First-principles data

## non-crystalline HfO₂ with 6.7 surface OH groups per square nanometer, HfCl4 adsorbed on a full inhibitor layer of benzoic acid (bound by PhCOOH + OH* → C7H5O2* + H2O; 5.0 per nm²), less one molecule per cell,, 1.19 nm² supercell, gas pressure 10 Pa
transition-state theory on rev-vdW-DF2//r2SCAN+rVV10 results
remark: not checked against measurements; one patch of a glass that a learned potential made; with estimated vibrations
common logarithm of the fraction of sites occupied by the intact molecule at equilibrium at 250 °C, disregarding reactions: -9.5